At the r2SCAN+rVV10 level, WC (11-20) on a MnTe (10-12) substrate shows a minimum distance across the interface d<sub>min</sub> of 1.91 Å and an interfacial dipole of 0.18 eV.
According to dielectric-dependent PBE0, amorphous BLaO<sub>3</sub> deposited on GaN (remark: a learned potential made the glass) has a calculated gate dielectric bandgap of 6.772 eV.
According to r2SCAN+rVV10 with HSE06 band edges, the InGaSb<sub>2</sub> (100) [zincblende (110)]/AgInTe<sub>2</sub> (110) interface (remark: not checked against measurements) has a valence band lineup (InGaSb<sub>2</sub> measured from AgInTe<sub>2</sub>) of 0.50 eV and a conduction band lineup (InGaSb<sub>2</sub> measured from AgInTe<sub>2</sub>) of -0.19 eV.
According to HSE, CoSi<sub>2</sub>(001)/Si(001) interface, sevenfold-coordinated structure, with Ti substituted for Co (1.69×10¹⁴ per cm²) (remark: another sort of site lies lower; the contact is strongly strained; a lone dopant may differ; an idealized interface; the same calculation in r2SCAN failed its lab check) has an energy difference, interfacial interstitial minus principal interface site of -1.59 eV, an impurity energy on the Co sublattice in the first atomic plane of CoSi<sub>2</sub>, referenced to the principal interfacial site of 0.00 eV and a relative energy (Co site in bulk-like CoSi<sub>2</sub> vs. main interface site) of 0.70 eV.